crystal & space group & case & functional & remark & result & experiment \\
\hline
Mg2Zr2PdAuIn2 & P-4m2 & - & DFT-LDA & doubtful: it includes the strain energy of another functional's geometry & energy of mixing from MgZrPdIn and MgZrAuIn in the F-43m structure -6.453 meV/atom & - \\
alpha-W$_2$LuKO$_8$ & - & neutral vacancy on the Lu sublattice, 48-atom host supercell & r2SCAN meta-GGA & - & net spin moment of the cell 3 μB; largest spin moment on one atom 0.666 μB & - \\
orthorhombic PtZrSi & Pnma, no. 62 & - & MGGAC & - & theoretical band gap 0.00 eV & - \\
tetragonal Al$_6$InP$_7$ & I$\bar{4}$m2, no. 119 & neutral vacancy on the P sublattice (site 3 of 4), relative to the pure elements, supercell of 28 atoms & r2SCAN meta-GGA & - & defect formation energy 4.56 eV & - \\
cubic Mg$_2$GeO$_4$ & Fd$\bar{3}$m, no. 227 & - & DD-r2SCANH & - & theoretical widest gap near the Fermi level 7.062 eV; theoretical gap between filled and empty levels 7.062 eV & Mg2GeO4 (spinel, Fd-3m): optical gap = 5.1 eV (film, spectroscopic ellipsometry) \\
tetragonal AuPtMg$_2$Ba & I4mm, no. 107 & - & r2SCAN meta-GGA & - & lattice constant a 4.410 Å; lattice constant c 12.29 Å & - \\
triclinic ZnCrSF$_5$ & P1, no. 1 & neutral Cr-on-Zn antisite defect (3-fold site), 32-atom host supercell & HSE06 hybrid DFT & - & mean outward shift of the defect site's first shell of neighbours -0.142 Å; largest shift of a host atom 0.814 Å & - \\
monoclinic CuH$_6$N$_2$Br & C2/c, no. 15 & Pb-on-Cu substitution, 1 of 4 replaced & Hartree-Fock & - & theoretical gap between filled and empty levels 7.664 eV & - \\
Li4UO5 & I4/m & H substituting for O (next to 5 Li and 1 U), 1 in 20 & r2SCANh & - & theoretical widest gap near the Fermi level 1.862 eV; theoretical gap between filled and empty levels 0.819 eV; net spin moment of the cell 1 μB; largest spin moment on one atom 1.097 μB & - \\
MgHfZrZn & P4mm & (110) surface, 10.9 Å film & DFT (PBEsol) & - & surface energy 1.58 J/m² & - \\
tetragonal InRu$_3$Ta$_2$ & P4/mmm, no. 123 & neutral vacancy on the Ta sublattice, relative to the pure elements, supercell of 24 atoms & DFT (PBEsol) & - & defect formation energy 2.06 eV & - \\
hexagonal SnTe$_2$ & P6$_3$mc, no. 186 & - & HSE06 hybrid DFT & - & density of states within about 0.4 eV of the Fermi level 0.312 states/eV per atom & - \\
monoclinic OsLi$_3$O$_4$(010) slab & C2/m, no. 12 & thickness t = 5.8 Å & HSE06 hybrid DFT & not the ground state; doubtful & ionization potential 5.82 eV & - \\
TlMnAsI6 & P312 & (11-20) surface, 11.0 Å film & PBEsol+DMFT & - & largest lasting moment of a d shell in the paramagnet 4.841 μB; largest instantaneous moment of a d shell 4.857 μB & - \\
orthorhombic Pt$_2$ZrMg$_3$ & Pmc2$_1$, no. 26 & - & r2SCAN+SOC & doubtful: it includes the strain energy of another functional's geometry & energy of formation -0.76 eV per atom & - \\
cubic Ga$_6$NiLa$_2$(110) slab & Fm$\bar{3}$m, no. 225 & thickness t = 6.2 Å & HSE06 hybrid DFT & - & work function 3.78 eV & - \\